Simulation summary

| Crystal | System | Functional | Remark | Result |
|---|---|---|---|---|
| gaseous IrH2(SiH3)(PF3)3 | - | ωB97X-D3(BJ) | - | dipole moment μ 1.65 D |
| gaseous VCl3(NiPr2) | name: trichloro(diisopropylamido)vanadium | ωB97M-V without VV10//ωB97X-D3(BJ) | - | μ 5.24 D |
| gaseous RuH(N(SiH3)2)(acac)2(CO) | acac: acetylacetonate | ωB97X-D3(BJ) | a species has a lower, rearranged form | dipole moment μ 5.85 D |
| gaseous W((CH3)3CN)2(N(CH3)2)(NH2NH) | - | ωB97X-D3(BJ) | - | dipole moment μ 1.49 D |
| gaseous MoO2(SiHBrCl)Br | - | ωB97X-D3(BJ) | a species has a lower, rearranged form | dipole moment μ 0.85 D |
| gaseous Gd(bipy)(C6H9O2)3 (C6H9O2 has SMILES CCC(=O)C=C(C)[O-]) | from the crystal with space group P21/c, Z = 4 per primitive cell, hypothetical packing taken from the Er analogue | rev-vdW-DF2 | - | dipole moment μ 6.29 D; average Gd–O bond length 2.338 Å; average Gd–N bond length 2.603 Å |
| gaseous NbF4(OtBu) | name: (tert-butoxo)tetrafluoroniobium | ωB97M-V without VV10//ωB97X-D3(BJ) | - | μ 4.93 D |
| gaseous Al(OSi(OSiH3)2(OCH(CH3)2))(CH3)2 | - | ωB97X-D3(BJ) | - | dipole moment μ 3.55 D |